According to TM, Cd2SiGeN4 in No. 82 (SL with (m, n) = (3, 3)) has an electron band mass of 0.21 m_e.
At the DFT-r2SCAN level, K2NbCl2Br4 in No. 12 shows a formation energy from the elements of -1.68 eV per atom.
According to revTPSS, pyrite IrO2 has a N(E) within ~0.4 eV of E_F of 0.622 states/eV per atom.
At the DFT-PBEsol level, ScCu2Ag2Sn in P-4m2 (2 + 2 superlattice) shows an average volume per atom of 16.8 Å^3/atom.